MoCl5 on Cl/Mo(110) at an Cl precoverage of 5.3 atoms/nm², surface cell area 1.12 nm²
functional: RPBE//rev-vdW-DF2
remark: the same calculation in rev-vdW-DF2 missed its lab check on clean surfaces; the layer rearranges into a higher form than its reference, and a lower one may exist; it may split as it lands; an adsorbed state may be short-lived
adsorption energy difference from the bare surface (positive if weaker): 2.22 eV

atomic O adsorbed on Ru(0001) precovered with 0.6 cymene per nm², 1.59 nm² cell, cymene: p-cymene
functional: r2SCAN+rVV10//rev-vdW-DF2
remark: the same calculation in rev-vdW-DF2 missed its lab check on clean surfaces; the clean surface's cell may differ in width
adsorption energy difference from the bare surface (positive if weaker): -0.07 eV